crystal & space group & case & functional & remark & result \\
\hline
TiNi$_6$Si & P4/mmm, No. 123 & on the lattice of VNi6Si & vdW-DF-cx & - & density of states N(E) averaged over approximately E$_F$ ± 0.2 eV 0.374 states/eV per atom \\
Ba$_4$Ga$_3$Ge & Pmm2, No. 25 & - & DFT (r2SCAN) & - & density of states N(E) averaged over approximately E$_F$ ± 0.2 eV 0.935 states/eV per atom \\
Np2Rh2Sn & P4/mbm & - & rVV10 & - & density of states N(E) averaged over approximately E$_F$ ± 0.2 eV 1.792 states/eV per atom; DOS spin polarization near E$_F$ 67.61 %; largest on-site spin moment 3.224 μ_B \\
Pd5Ag2As & I4/mmm & - & DFT-PBEsol & - & density of states N(E) averaged over approximately E$_F$ ± 0.2 eV 0.493 states/eV per atom \\
Ti$_2$MoCu & Fm$\bar{3}$m, No. 225 & - & WC & - & density of states N(E) averaged over approximately E$_F$ ± 0.2 eV 0.795 states/eV per atom; avg. Fermi velocity v$_F$ 3.614 10⁵ m/s \\
Ta$_7$W & C2/m, No. 12 & - & optB88-vdW & - & density of states N(E) averaged over approximately E$_F$ ± 0.2 eV 1.134 states/eV per atom \\
AgIn$_6$Sb & P4/mmm, No. 123 & - & DFT (r2SCAN) & - & density of states N(E) averaged over approximately E$_F$ ± 0.2 eV 0.434 states/eV per atom \\
LaScCu2Ni2 & P-3m1 & - & OFR2 & - & density of states N(E) averaged over approximately E$_F$ ± 0.2 eV 0.639 states/eV per atom \\
Ca$_2$N$_2$Br & C2/c, No. 15 & - & hybrid DFT (HSE06) & doubtful: the average over energy may be far from the value at the Fermi level itself, and can even change the other way & density of states N(E) averaged over approximately E$_F$ ± 0.2 eV 0.123 states/eV per atom \\
TiCoGa2 & Cmcm & on the lattice of ZrCoGa2 & DFT (r2SCAN) & - & density of states N(E) averaged over approximately E$_F$ ± 0.2 eV 0.570 states/eV per atom; arithmetic mean of the Voigt and Reuss shear moduli 49.37 GPa; Hill Young's modulus E$_H$ 126.4 GPa; Poisson's ratio ν$_H$ in the Hill approximation 0.281; polycrystalline longitudinal elastic wave velocity v$_l$ 4.903 km s⁻¹; S-wave velocity of the polycrystalline material 2.708 km s⁻¹ \\
MgLaNi$_2$Ga$_2$ & P$\bar{3}$m1, No. 164 & +2.4% biaxial strain in the (0001) plane, other dimensions held & DFT (r2SCAN) & - & density of states N(E) averaged over approximately E$_F$ ± 0.2 eV 0.576 states/eV per atom; total energy per atom referenced to zero strain 13.70 meV/atom; half-trace of the in-plane stress tensor (compression negative) 5.085 GPa \\
MnNi$_2$Li & Fm$\bar{3}$m, No. 225 & on the lattice of MnPd2Li & DFT (r2SCAN) & - & density of states N(E) averaged over approximately E$_F$ ± 0.2 eV 0.507 states/eV per atom; avg. Fermi velocity v$_F$ 5.214 10⁵ m/s; DOS spin polarization near E$_F$ -38.48 %; largest on-site spin moment 3.826 μ_B \\